Calculated properties

At the optB88-vdW on rev-vdW-DF2 geometries level, an ordered monolayer of the phosphonic acid C10H6F17O3P (R-PO(OH)2 → RPO3H* + H*, R = 1H,1H,2H,2H-perfluorodecyl, H* on a surface anion) on bare (001)-oriented monoclinic HfO2 surface (Γ = 1.9 molecules nm⁻², 1/cell) (remark: this kind of calculation missed its lab check; such changes were mostly too negative; protons moved, so the layer isn't quite the equation's product; includes a rearrangement of the surface; the reference surface relaxed to a lower form) shows a work function shift ΔΦ on coating (vacuum-level step, excluding band bending) of -0.80 eV.
At the BEEF-vdW on rev-vdW-DF2 geometries level, an ordered monolayer of the sulfonic acid C18H38O3S (R-SO3H → RSO3* + ½ H2, R = octadecyl) on bare Cu(100) surface (Γ = 4.51 molecules nm⁻², 2/cell) (remark: this kind of calculation missed its lab check; such changes were mostly too negative) shows a work function shift ΔΦ on coating of -0.98 eV.
At the r²SCAN+rVV10 on rev-vdW-DF2 geometries level, an ordered monolayer of the thiol C18H38S (R-SH → RS* + H*, R = octadecyl, H* on a surface anion) on bare rutile TiO2(110) (Γ = 5.23 molecules nm⁻², 2/cell) (remark: this kind of calculation missed its lab check; sensitive to the slab's thickness; such changes were mostly too negative; not every molecule is bonded to the surface; protons moved, so the layer isn't quite the equation's product) shows a work function shift ΔΦ on coating (vacuum-level step, excluding band bending) of -0.86 eV.
At the BEEF-vdW on rev-vdW-DF2 geometries level, an ordered monolayer of the silanetriol C12H28O3Si (O-H* + R-Si(OH)3 → O-Si(OH)2R* + H2O, R = dodecyl) on hydroxyl-covered (0001) plane of α-phase Al2O3 with 15.3 × 10¹⁴ bridging OH groups per cm² (Γ = 3.41 molecules nm⁻², 2/cell) (remark: this kind of calculation missed its lab check; such changes were mostly too negative; the silanes aren't cross-linked) shows a work function shift ΔΦ on coating (vacuum-level step, excluding band bending) of 1.33 eV.